First-principles data

NiCeSb2 [P4/nmm]; GGA-PBEsol; DOS within ~0.2 eV of E_F: 1.215 states/eV per atom
PtLa8Ge5 [I-4], neutral point defect V_Ge (site 2 of 2), 28-atom cell, from the pure elements; HSE (remark: doubtful: it includes the strain energy of another functional's geometry); ΔE_f: 2.55 eV
SrBa2S3 [P-3m1], (10-10) surface, 3.8 Å film; LDA (remark: doubtful: it includes the strain energy of another functional's geometry); surface energy γ: 0.83 J m-2
CuCdAlS3 [Cm], (010) surface, 7.6 Å film; HISS; electron affinity: 3.37 eV
SnPd2Ti2 [R-3m], (10-11) surface, 11.1 Å film; HSE; DOS within ~0.2 eV of E_F: 0.290 states/eV per atom; spin polarization near the Fermi level: 59.27 %; maximum local spin moment: 1.421 μB
CoIrTiSi [F-43m]; SevenNet-0 (machine-learned potential) (remark: not the ground state); average volume per atom: 13.0 Å³/atom
NiPdP, slab model of the (100) surface, about 14 Å thick (on the ordered crystal's own axes), with Mn for the outermost Ni; r²SCAN; DOS within ~0.2 eV of E_F: 0.434 states/eV per atom; spin polarization near the Fermi level: -6.08 %; maximum local spin moment: 3.458 μB
CrRb3H6 [Fm-3m], neutral point defect V_Cr, 40-atom cell; GGA-PBEsol; avg. 1NN radial relaxation around the defect (+ outward, − inward): -0.733 angstrom; largest displacement of a host atom: 2.353 angstrom